Simulation summary

According to HSE06, an N atom (bonded to 1 H at 1.01 Å and 2 Si at 1.68 to 1.72 Å; 3.6 Å from the defect's centre; 3.2 Å into the amorphous Si3N4 from the interface at the metal face (0001) of Al0.25Ga0.75N) at an N vacancy (charge +1; 3.4 Å into the amorphous Si3N4 from the interface at the metal face (0001) of Al0.25Ga0.75N) in a stack of slab of Al<sub>0.25</sub>Ga<sub>0.75</sub>N with Si<sub>3</sub>N<sub>4</sub>-covered polar faces (remark: one small model of the interface) has a N IAO charge (ground state) of -1.04 e.

At the DD-r2SCAN + one-dimensional multiphonon theory with HSE06 coupling level, the N interstitial (N<sub>i</sub>) in 4H-carborundum (total magnetic moment 1 μB for q = +2 and 0 μB for q = +1) (remark: such values missed their lab check badly, and real capture can be far faster) shows a direct nonradiative multiphonon hole capture cross section at T = 300 K, initial charge state +1 of 7.5e-18 cm².

At the r2SCAN on r2SCAN+rVV10 geometries level, a freestanding (100)-oriented tetragonal ZrO<sub>2</sub> (P42/nmc) thin film with a thickness of 8 cation layers (orientation given for a 3.6 × 3.6 × 5.2 Å bulk cell, 1 × 2 nitrogen atoms replacing 1 × 3 oxygen atoms per 37 Å² cell on each face) (remark: not checked against measurements; it may have no barrier to the lower form; only metastable) shows a surface formation energy (mean of both faces, relative to the crystal and free NH3 and H2O at 0 K) of 3.44 J m⁻², an E<sub>rel</sub> w.r.t. bulk monoclinic P21/c, NH<sub>3</sub>(g) and H<sub>2</sub>O(g) at 0 K of 1083.4 meV per cation and an unsigned vacuum potential jump ΔV<sub>vac</sub> between opposite faces of 0.00 eV.

According to rev-vdW-DF2, Rh(C<sub>2</sub>H<sub>4</sub>)(CO)<sub>2</sub> adsorbed on the Al/Rh-terminated RhAl(110) surface has a minimum bond length from adsorbed-species rhodium to surface aluminum of 2.43 Å, a shortest rhodium-rhodium bond from adsorbate to surface of 2.81 Å, a minimum bond length from adsorbed-species carbon to surface rhodium of 2.05 Å, a length of the longest Rh-C bond within the adsorbed species of 2.30 Å, a length of the C–C bond in the adsorbed state of 1.38 Å and a d(C–O) in the adsorbate of 1.18 Å.

At the transition-state theory with Eckart tunneling on r2SCAN-D4//ωB97X-D3(BJ) level, the bimolecular gas-phase abstraction step CH<sub>3</sub> + GeH<sub>4</sub> → CH<sub>4</sub> + GeH<sub>3</sub> shows a log10 of the bimolecular rate constant in cm³/(molecule·s) at 100 °C (high-pressure limit) of -12.9, a log10 of the bimolecular rate constant in cm³/(molecule·s) at 200 °C (high-pressure limit) of -12.4, a log10 of the bimolecular rate constant in cm³/(molecule·s) at 300 °C (high-pressure limit) of -12.1 and a log10 of the bimolecular rate constant in cm³/(molecule·s) at 400 °C (high-pressure limit) of -11.9.

At the ωB97M-V//ωB97X-D3(BJ) level, the gas-phase dissociation SiMe2(tBu)⁻ → SiMe(tBu) + CH3⁻ (remark: not checked against measurements) shows a ΔE of dissociation at 0 K of 3.64 eV.

At the r2SCAN with semicore states level, an O atom (bonded to 2 Ga and 1 Zn at 1.85 to 1.90 Å) in amorphous phase of In-Ga-Zn-O with 1:2:1 cation stoichiometry (quenched sample no. 4, free of defects) (remark: such values missed their lab check; a learned potential made the glass) shows a nuclear quadrupole coupling constant C_Q of ¹⁷O of 5.59 MHz.

At the r2SCAN+rVV10 level, the etch step (*Si)GeCl3 + H(g) → *Si• + GeHCl3(g) (H• breaking the last Ge-Si back bond, from the Ge side) on Si(111) with one H on each top Si atom (1.15 nm² surface cell) (remark: not checked against measurements) shows an E<sub>ads</sub> of the reactant prior to reaction (more negative = stronger binding) of -0.05 eV and an energy of reaction between the separated reactants and the separated products of -0.55 eV.

At the r2SCAN level, polar orthorhombic (Pca21) HfO2 with C on 3.12% of the cation sites (stress-free, one quasi-random Hf31CO64 cell, single domain, axis 1 the long one and 3 along the polarization as counted from fluorite) (remark: not checked against measurements) shows a piezoelectric charge constant d33 of -0.9 pm/V, a piezoelectric charge constant d31 of -3.7 pm/V, a piezoelectric charge constant d32 of -1.8 pm/V, a piezoelectric charge constant d15 of -3.3 pm/V, a piezoelectric charge constant d24 of 5.8 pm/V and a substrate-clamped piezoelectric response d33,f along c of -2.44 pm/V.

According to ωB97X-D3(BJ), gaseous Bi(OH)2⁺ (singlet, cation of: dihydroxobismuth) has a zero-point energy correction of 0.725 eV, a lowest normal-mode frequency (harmonic) of 204 cm-1 and a maximum harmonic wavenumber ν̃_max of 3828 cm-1.

At the HISS level, a vacancy of O in alpha-Al2O3 (R-3c) (net spin 1 μB at charge +1 and 0 μB at charge 0) (remark: this method missed its lab check) shows an E(+/0) - E<sub>VBM</sub> of 4.83 eV and a donor ionization energy (+/0) of 4.62 eV.

At the rev-vdW-DF2 level, CH<sub>3</sub>C(C)O* on Al-terminated RuAl(100) shows a q<sub>Bader</sub>(ads) of -2.12 e, a ΔWF on adsorption, 1.07 nm² per adsorbate of 0.20 eV and a harmonic ν<sub>max</sub> of the adsorbate of 3052 cm-1.

According to r2SCAN+rVV10//rev-vdW-DF2, the reaction MoCl4(g) + 2 Si2H6(g) → MoSi2(s) + 2 SiCl2(g) + 6 H2(g) (remark: this method missed its lab check, putting depositions too far uphill) has a ΔE<sub>rxn</sub> (electronic) of -1.09 eV, a Gibbs free energy change at 200 °C for gaseous reactants and products each at 1 bar of -3.92 eV, a Gibbs free energy change at 300 °C for gaseous reactants and products each at 1 bar of -4.44 eV and a Gibbs free energy change at 400 °C for gaseous reactants and products each at 1 bar of -4.97 eV.

According to rev-vdW-DF2, O3 adsorbed on Rh(111) precovered with 1.3 acac per nm² (1.57 nm² cell, acac: acetylacetonate) (remark: an adsorbed state may be short-lived; only a state on top of the layer, and a chemisorbed one may have been missed; it may split as it lands) has a q<sub>Bader</sub>(ads) of -0.35 e, an adsorption-induced work function change of 0.75 eV and a harmonic ν<sub>max</sub> of the adsorbate of 1065 cm-1.

At the HSE06 ΔSCF on r2SCAN geometries level, an In atom (with a share of the trapped electrons; neighbours O at 2.14, 2.20, 2.30 and 2.36 Å; nearest metal In at 2.93 Å; 2.85 Å from the defect) at interstitial H (charge -1; as a hydroxyl; nearest metals Ga at 2.5 Å, In at 2.7 Å, In at 2.9 Å, In at 2.9 Å and Zn at 3.0 Å) in amorphous InGaZnO<sub>4</sub> (remark: not checked against measurements; a learned potential made the glass; it may ionize in a larger cell; metals trap two of the electrons, and in HSE06 such forms are almost never as stable as charge +1; includes a lasting rearrangement of the glass; without the cell's charged background, about 0.2 eV higher per unit of positive charge) shows an In 3d core-level binding energy shift relative to the In average in the defect-free film of -0.86 eV.

According to harmonic transition-state theory on rev-vdW-DF2, CCCC(CF<sub>2</sub>)O(a) → CCCC(CF)O(a) + F(a) on the Al-terminated (001) face of θ-CuAl<sub>2</sub> (remark: this method missed its lab check on barriers; the surface itself rearranges) has a log10 of the reverse reaction rate per site in s⁻¹ at unit coverages and 300 °C of -4.7.

According to HSE06, O-site vacancy in amorphous quaternary In–Ga–Zn–O, In:Ga:Zn = 2:1:3 (first shell of O site = 1 In + 1 Ga + 2 Zn, mean, n = 3 sites) (remark: a learned potential made the glass; not checked against measurements; the RPA puts such levels lower in energy; leaves out sites that trap nothing; some of its traps are shallow in r2SCAN, and may ionise in a larger cell) has an E<sub>CBM</sub> - E(2+/0) of -0.43 eV.

According to PBEsol, polar orthorhombic (Pca21) HfO2 with La on 6.25% of the cation sites, compensating vacancies on 1.56% of the O sites and uncompensated vacancies on 1.56% of the O sites (stress-free, one quasi-random Hf30La2O62 cell, single domain, axis 1 the long one and 3 along the polarization as counted from fluorite) (remark: not checked against measurements; the gap is narrow, which makes responses unsure) has an elastic stiffness constant C<sub>11</sub> of 352 GPa, an elastic stiffness constant C<sub>22</sub> of 359 GPa, an elastic stiffness constant C<sub>33</sub> of 355 GPa, an elastic stiffness constant C<sub>23</sub> of 121 GPa, an elastic stiffness constant C<sub>13</sub> of 110 GPa and an elastic stiffness constant C<sub>12</sub> of 139 GPa.

At the r2SCAN on r2SCAN+rVV10 geometries level, one H2O molecule in a-SiO<sub>2</sub> (remark: not checked against measurements; a learned potential made the glass) shows a dissolution energy at the most favourable site (referenced to the free gas, negative for binding, 5-cell median) of -0.32 eV.

According to PBEsol, the band of the bend of OH bonded to two Hf (the highest in wavenumber of 5 such; 2 modes per cell) at the reacting site after the step (O)2HfCl2* + H2O → (O)2HfCl(OH)* + HCl (earlier: HfCl4 binds at O-H and loses Cl as HCl, then the grafted group loses Cl as HCl to another O-H) on hydroxylated monoclinic HfO<sub>2</sub>(-111) with terminal and bridging OH densities of 2.3 and 2.3 nm⁻² respectively (cell area 1.3 nm²) (remark: not checked against measurements; the product may have lower forms; rough, from few k-points) has a sum of the two in-plane components of the infrared intensity per cell of 210 km/mol.

According to PBE0-D3(BJ), gaseous SnMe3(OAc) has a molecular dipole moment of 1.53 D, a highest occupied molecular orbital (HOMO) energy of -7.56 eV, a computed ΔE<sub>HOMO</sub>-LUMO of 7.14 eV, a zero-point vibrational energy (ZPVE) of 418.4 kJ mol⁻¹, a standard absolute molar entropy, 298 K of 483 J/(mol K) and a strongest IR band position (harmonic) of 1412 cm-1.

At the ωB97M-V/SMD//B3LYP-D4 level, Si-Ge bond oxidation in an aqueous medium with H<sub>2</sub>O<sub>2</sub> as the oxidizing agent (SiGe represented by a Si(GeH<sub>3</sub>)F<sub>2</sub>-GeH<sub>3</sub> cluster) (3 additional explicit water molecules, 1 M etchant, stepwise oxidation) (remark: this method missed its lab check; ωB97M-V's barriers for Ge and SiGe are far above those from measured etch rates) shows a gas-phase electronic energy component of the Gibbs free energy of activation at 25 °C of 10.0 kJ mol⁻¹, a solvation part of ΔG<sub>act</sub> (continuum model, T = 25 °C) of 8.5 kJ mol⁻¹, a zero-point energy contribution to the Gibbs free energy of activation at 25 °C of -0.2 kJ mol⁻¹, a ΔH‡_thermal (25 °C, excl. ZPE) of -3.1 kJ mol⁻¹ and a −TΔS contribution to ΔG‡ at 25 °C of 61.1 kJ mol⁻¹.

At the r2SCAN+rVV10 level, a surface O atom (bonded to 4 Zn; 2.0 Å below the surface's top heavy atom; one of 6 alike) of fluorinated wurtzite ZnO(0001), with 5.6 bridging F per nm² (remark: the slab has an unscreened polarization field) shows a shortest O-Zn bond distance of 1.93 Å and a distance from O to its farthest bonded Zn neighbor of 1.98 Å.

According to transition-state theory on rev-vdW-DF2//r2SCAN+rVV10, the reaction Hf(OtBu)4 → C16H35HfO4* + H* (by C-H scission; Hf(OtBu)4 = tetrakis(tert-butoxo)hafnium) at a full inhibitor layer of acetylacetone (enol) (bound by Hacac → C5H7O2* + ½ H2; 2.7 per nm²) on bare copper(111) (1.48 nm² periodic slab, gas held at 10 Pa) (remark: not checked against measurements; assumes that the H is carried off; the inhibitors move aside, over an unknown barrier; with estimated vibrations) has a log10 of the site-normalized net reaction rate in s⁻¹ at 150 °C, with competing channels neglected of -16.0, a log10 of the site-normalized net reaction rate in s⁻¹ at 250 °C, with competing channels neglected of -14.0 and a log10 of the site-normalized net reaction rate in s⁻¹ at 350 °C, with competing channels neglected of -12.6.